Computed values

Formula  Symmetry  Functional  Plasma frequency [eV]  Rms Fermi velocity [×10⁵ m/s]  Resistivity times mean free path [×10⁻¹⁶ Ω m²]  Lowest plasma frequency [eV]  Highest plasma frequency [eV]  Resistivity times mean free path along best axis [×10⁻¹⁶ Ω m²]
Sr2RhAs  P21/m  r²SCAN+rVV10  0.86  2.72  195  0.39  1.32  91.8